Formula  Symmetry  System  Method  Remark  Result
cleavage of HCOOH* into COOH* and H* on the (111) face of iridium predosed with 2.5 Me-amd per square nanometre  -  1.61 nm² cell, Me-amd: N,N'-dimethylacetamidinate  rev-vdW-DF2  this method missed its lab check on clean surfaces' barriers  activation energy from the adsorbed reactant 0.69 eV; reverse reaction barrier with respect to separately adsorbed products 1.20 eV
N₂H₄ on Cp-precovered Rh(211) (1.7 Cp/nm²)  -  1.78 nm² cell  r2SCAN+rVV10//rev-vdW-DF2  the same calculation in rev-vdW-DF2 missed its lab check on clean surfaces; the search may have missed a lower arrangement of the layer; the slab's lower magnetic state isn't used; the clean surface's cell may differ in width  coverage-induced change in adsorption energy from the clean surface (positive if weaker) 0.32 eV
reaction Hf(CH3O)(MeCp)2(CH2)* → Hf(CH3O)(MeCp)2* + CH2* on Hf/N-terminated HfN(100)  -  -  harmonic transition-state theory on r2SCAN+rVV10//rev-vdW-DF2  the same calculation in rev-vdW-DF2 missed its lab check on barriers; only an estimate, as no saddle converged  log10(k_1/s⁻¹), forward step, T = 200 °C 0.2; log10(k_1/s⁻¹), forward step, T = 300 °C 2.7; log10(k_1/s⁻¹), forward step, T = 400 °C 4.4; log10 of the reverse rate constant in s⁻¹ at 300 °C, per site at unit coverages 5.1
gas-phase ion-pair formation e⁻ + BMe2(CH2SiMe3) → BMe(CH2SiMe3)⁺ + CH3⁻ + e⁻  -  -  PBE0-D3(BJ)//ωB97X-D3(BJ)  not checked against measurements  thermochemical reaction threshold ΔE(0 K) 9.82 eV
adsorbate-free Al(111)  -  Si atom (bonded to 3 H and N) of intact adsorbed SiH3(NMe2), coverage 0.91 per nm²  RPBE ΔSCF on r2SCAN+rVV10 geometries  not checked against measurements  core-level Si 2p3/2 binding-energy shift (relative to Si bonded to 3 H and N in gaseous SiH3(NMe2), after adding the adsorbate-free surface's work function) -0.96 eV
bare Ge(100), with buckled dimers (p(2×2))  -  N atom (in C4H10N; bonded to 2 C, and to Ge of the surface) of the adsorbed product of the step SiH2(NEt2)2 → SiH2(NEt2)* + NEt2*, coverage 0.78 per nm²  r2SCAN ΔSCF on r2SCAN+rVV10 geometries  not checked against measurements; the product may have lower forms  core-level N 1s binding-energy shift relative to N bonded to 2 C and Si in gaseous SiH2(NEt2)2 -1.09 eV; initial-state part of the N 1s shift (relative to N bonded to 2 C and Si in gaseous SiH2(NEt2)2) 1.12 eV; final-state (screening) part of the N 1s shift (relative to N bonded to 2 C and Si in gaseous SiH2(NEt2)2) -2.21 eV
the reaction Al(C2H5)2F* → Al(C2H5)F* + C2H5* on Al/Ru-terminated RuAl(110)  -  -  rev-vdW-DF2  -  Al-C bond length in the transition state (breaking bond) 2.44 Å; modulus of the imaginary harmonic frequency of the transition structure on a rigid slab 107 1/cm; net adsorbate charge at the transition state from Bader analysis 0.04 e; zero-point energy correction to the forward activation energy -0.01 eV
aluminum nitride  -  N self-interstitial complexed with the N self-interstitial (Nᵢ–Nᵢ), charge +1, spin 1/2, about C1 symmetry, nucleus: N with 2 N at 1.34 to 1.40 Å and 2 Al at 1.81 to 2.28 Å, part of the defect and with the most spin  r2SCAN on HSE06 geometries  in a test radical the isotropic part was over 25% off the all-electron value  isotropic ¹⁴N hfcc 29.5 MHz; ¹⁴N anisotropic hyperfine constant b (A∥ = a + 2b) 25.9 MHz
gaseous NbH5  -  name: niobium pentahydride  binary-encounter-Bethe (BEB) theory on G0W0 levels//ωB97X-D3(BJ)  not checked against measurements  peak electron-impact total ionization cross section (TICS) 7.97 Å²; electron kinetic energy at the ionisation cross-section peak (E_peak) 62 eV
(2×2)-O_hcp/Ru(0001) at θ_O = 0.25  -  C atom (bonded to 3 F and C; one of 2 alike) of intact adsorbed hexafluoroacetylacetone (enol), coverage 0.99 per nm²  RPBE ΔSCF on r2SCAN+rVV10 geometries  not checked against measurements  core-level C 1s binding-energy shift (relative to C bonded to 3 F and C in gaseous Hhfac, a mean over 2 such atoms, after adding the adsorbate-free surface's work function) -2.48 eV
purple plague  #225  -  r2SCAN meta-GGA  not checked against measurements  area-normalized bulk ballistic conductance G_bal/A along [001] at room temperature 0.734 ×10¹⁵ S/m²
sinoite (disilicon dinitride oxide)  -  O-on-N antisite defect complexed with a B atom occupying a Si lattice site (O_N–B_Si), in its lowest form at each charge  DD-r2SCAN  the pair may not be bound; not checked against measurements  relaxation volume in charge state -2 with the Fermi level at the valence band maximum 1.8 Å3; charge-state -2 relaxation volume, Fermi level pinned to the conduction band edge -18.4 Å3; biaxial strain coefficient of the formation energy ((001) plane, tensile strain positive) in charge state -2, Fermi energy at the valence-band maximum -172 meV/%; strain derivative of the defect formation energy under uniaxial tension along [100], charge state -2, Fermi level at the VBM -57 meV/%
zinc-blende Si₀.₅Ge₀.₅  -  W atom occupying a Si lattice site (W_Si), an ordered alloy, charge 0, spin 1, about Td symmetry, nucleus: Si with 4 Ge at 2.40 Å, 3.95 Å from the atom with the most spin, mean of 12 alike  PBEsol on HSE06 geometries  -  N↑ − N↓ in the atom's Voronoi cell 0.020 electrons
amorphous In-Ga oxide (In:Ga = 1:2)  -  O atom (bonded to 3 Ga; 2.70 Å from the defect) at an O vacancy holding one H (charge +1; as H on metal; the missing O was bonded to 1 In and 3 Ga; nearest metals Ga at 1.9 Å, Ga at 1.9 Å, Ga at 2.4 Å, In at 2.7 Å and Ga at 3.2 Å)  r2SCAN meta-GGA  such values missed their lab check; a learned potential made the glass  ¹⁷O quadrupolar coupling constant C_Q 6.18 MHz; quadrupolar asymmetry parameter η_Q 0.34
carbon  #227  lithium interstitial at the Lomer edge dislocation, Burgers vector 1/2⟨110⟩, line along ⟨110⟩, glide plane (001), core structure: 5/7 ring, one defect per 10.1 Å of line  r2SCAN meta-GGA  the crystal between the cell's cores is strongly sheared  nearest-neighbor distance of Li in bulk, q = +1 1.63 Å; net charge on the lithium atom from Löwdin population analysis, for the bulk defect with total charge +1 0.83 e
non-crystalline InGaZnO₄ carrying 6.9 OH per nm² of surface  -  O atom (in a molecule with no bond to the surface; bonded to C; one of 2 alike) of intact adsorbed CoCp(CO)2, coverage 0.86 per nm²  r2SCAN ΔSCF on r2SCAN+rVV10 geometries  its lab check passed, but had no case like this; one small patch, and a learned potential made the glass; the surface is metastable, as it has a lower form  O 1s binding energy (referenced to the vacuum level of the adsorbate-free surface, calibrated to one measured line) 538.65 eV; binding energy offset of the oxygen 1s photoemission peak from the substrate's own peak 4.10 eV; O 1s CLS in the initial-state approximation, relative to the substrate peak 3.02 eV; O 1s final-state shift vs. the substrate line 1.08 eV
Si₂H₆* dissociation into SiH₃SiH₂* and H* on Si-terminated TaSi₂(101̄2) with 15.7 preadsorbed F atoms per nm²  -  1.53 nm² cell  optB88-vdW//rev-vdW-DF2  the same calculation in rev-vdW-DF2 missed its lab check on clean surfaces' barriers; the layer has a lower arrangement that the search missed; the surface itself rearranges; counts from the reactant's rearranged layer; the search may have missed a lower arrangement of the layer; may include a further rebuilding of the surface  apparent activation energy relative to the gas-phase reactant 0.31 eV
bixbyite indium oxide  -  Be atom occupying an In lattice site (Be_In), charge -1, C1 symmetry, atom: the defect's Be, with 3 O as neighbours  r2SCAN meta-GGA  -  Einstein frequency along the stiffest axis (all other atoms fixed) 686 1/cm; middle principal Einstein frequency of the atom with the rest of the lattice held fixed 633 1/cm; Einstein wavenumber along the softest principal axis (all other atoms fixed) 470 1/cm
a-Si₃N₄ with 4.3 F/nm² and 4.3 NH/nm²  -  W atom (in F5W; bonded to 5 F, and to N of the surface) of reacted WF6 (split into F5W (on N) and F (on Si)), coverage 0.86 per nm²  r2SCAN+rVV10  one small patch, and a learned potential made the glass; the surface is metastable, as it has a lower form; other products may be lower  shortest W–F bond length 1.84 Å; largest bond length d(W–F) 1.88 Å; W(adsorbate)-N(surface) bond distance 1.94 Å; vertical offset Δz from the highest non-H atom of the pre-adsorption surface 1.1 Å
the reaction MoOCl4* → MoCl4* + O* on Si-terminated Mo3Si(110) precovered with 5.9 CH3 per nm²  -  1.35 nm² cell  harmonic transition-state theory on RPBE//rev-vdW-DF2  the layer rearranges into a higher form than its reference, and a lower one may exist; may be too fast, as any rise to the separated fragments isn't counted  log10(s_r) at 300 °C, with s_r the reactive sticking coefficient without blocking by the layer -20.1
the reaction Ni(tmeda)Cl2* → Ni(tmeda)Cl* + Cl* on Al/Ni-terminated NiAl(110) precovered with 21.9 Ni per nm²  -  1.64 nm² cell, tmeda: tetramethylethylenediamine  harmonic transition-state theory on r2SCAN+rVV10//rev-vdW-DF2  the same calculation in rev-vdW-DF2 missed its lab check on clean surfaces' barriers; may include the slab's own magnetism; may be too fast, as any rise to the separated fragments isn't counted; may be bound too weakly, as this method favours another spin; further bonds break past the saddle  log10 of the reaction probability per incident gas molecule at 300 °C 0.0
O interstitial near the amorphous HfO₂/amorphous InGaZn₄O₇ interface  -  0.1 Å into the amorphous HfO2 from interface 2, bonded to 1 O at charge +2, bonded to 2 Hf + 1 In at charge -2  HSE06 hybrid DFT  one site in one model; the defect moves or rebonds away from this site; its depth differs with its charge; this method missed its lab check  effective correlation energy U_eff at charge state 0 0.87 eV
B diffusion along the coincidence interface of Rh(111) with O-terminated α-quartz SiO₂(0001)  -  matched at 13:4 surface cells, rotated by 13.9°, SiO2 strained by -1.5% and -1.5%  RPBE  the same calculation in r2SCAN missed its lab check; an idealized interface; metastable, as the host can rebuild around the defect; some host atoms leave their sites in the lowest form  energy of the segregated solute minus that at its most stable site in bulk Rh -3.09 eV
clean wurtzite ZnO(101̄0) slab  -  ordered monolayer of the thiol C6HF5S (R-SH → RS* + H*, R = pentafluorophenyl, H* on a surface anion), 3.98 molecules per nm², 2 per cell  rev-vdW-DF2  this kind of calculation missed its lab check; such changes were mostly too negative  ΔΦ (vacuum level shift, no band bending) 0.87 eV
magnesium oxide  -  Sbᵢ diffusion, path: the lowest for long-range travel, charge -1  r2SCAN meta-GGA  not checked against measurements  migration barrier at a hydrostatic volumetric strain of -1.5% 0.883 eV; migration barrier at a hydrostatic volumetric strain of +1.5% 0.747 eV; E_m at -2% biaxial (001) in-plane strain, most favourable orientation 0.721 eV; E_m under [110] uniaxial stress at -1% strain (most favourable orientation) 0.833 eV; E_m under [110] uniaxial stress at +1% strain (most favourable orientation) 0.728 eV
adsorbate-free W(110)  -  C atom (in C8H21N2Si; bonded to 3 H and C; one of 3 alike) of reacted SiH2(NEt2)2 (split into C8H21N2Si (on W) and H (on W)), coverage 0.67 per nm²  r2SCAN on r2SCAN+rVV10 geometries  other products may be lower; the hole is probably overscreened in this small cell; a charge-transfer final state, so the main line may lie higher  Bader atomic charge q(C) in the core-hole final state, hole charge counted -1.10 e; Bader electrons gained by the adsorbate upon core-hole creation (overestimates the charge transfer) 0.57
amorphous In-Ga oxide (In:Ga = 2:1)  -  In atom (bonded to 6 O at 2.11 to 2.26 Å), defect-free, quenched sample 8  LAK on r2SCAN geometries  such values missed their lab check, which had only other elements; a learned potential made the glass  nuclear quadrupole interaction constant C_Q(¹¹⁵In) 112 MHz
α-alumina  #167  Mg atom occupying an Al lattice site complexed with a C atom occupying an O lattice site (Mg_Al–C_O), in its lowest form at each charge  HSE06 hybrid DFT  the supercell may bias an open shell's anisotropy; not checked against measurements  formation energy relative to the unstrained crystal at -1.5% hydrostatic volume strain, defect charge 0 228 meV; formation energy relative to the unstrained crystal at +1.5% hydrostatic volume strain, defect charge 0 -228 meV; ΔE_form (+2% biaxial strain, (001) plane, q = 0) -599 meV; strain-induced shift in formation energy for the lowest-energy defect orientation, uniaxial stress along [100], -1% strain, q = 0 71 meV; strain-induced shift in formation energy for the lowest-energy defect orientation, uniaxial stress along [100], +1% strain, q = 0 -150 meV
TiO2  I41/amd  (110) surface, anatase structure, 16.0 Å slab, relaxed in the 1×1 cell, cut between atomic planes 1.34 Å apart, with Ti and O outermost on both sides  r2SCAN meta-GGA  may depend on the slab's thickness; the clean faces are a reconstruction, which may need heat to form; may be a surface state  energy to raise an electron from the highest filled state to the vacuum level 7.86 eV
amorphous Ga-Zn oxide (Ga:Zn = 1:5)  -  O atom (bonded to 4 Zn; 3.05 Å from the defect) at an O vacancy holding one H (charge +1; as H on metal; the missing O was bonded to 1 Ga and 3 Zn; nearest metals Zn at 1.9 Å, Ga at 2.0 Å, Zn at 2.0 Å, Zn at 2.4 Å and Zn at 3.1 Å)  r2SCAN meta-GGA  such values missed their lab check; a learned potential made the glass  ¹⁷O quadrupolar coupling constant C_Q -1.80 MHz; quadrupolar asymmetry parameter η_Q 0.54
gas-phase protolysis TaH3Cp2 + CH3OH → TaH2(CH3O)Cp2 + H2  -  -  transition-state theory with Eckart tunneling on ωB97M-V//ωB97X-D3(BJ)  this method missed its lab check on rates  log10 k at 100 °C (high-pressure limit, k in cm³ molecule⁻¹ s⁻¹) -32.3; log10 k at 200 °C (high-pressure limit, k in cm³ molecule⁻¹ s⁻¹) -28.5; log10 k at 300 °C (high-pressure limit, k in cm³ molecule⁻¹ s⁻¹) -25.9; log10 k at 400 °C (high-pressure limit, k in cm³ molecule⁻¹ s⁻¹) -24.1
amorphous Ga-Zn oxide (Ga:Zn = 2:1)  -  O atom (bonded to 3 Ga; to 4 Ga without the defect; 3.52 Å from the defect) at an O vacancy (charge +2; the missing O was bonded to 2 Ga and 1 Zn; nearest metals Zn at 1.7 Å, Ga at 2.2 Å, Ga at 2.6 Å, Ga at 3.1 Å and Zn at 3.1 Å)  HSE06 on r2SCAN geometries  such values missed their lab check; a learned potential made the glass; includes a lasting rearrangement of the glass  ¹⁷O quadrupolar coupling constant C_Q 6.18 MHz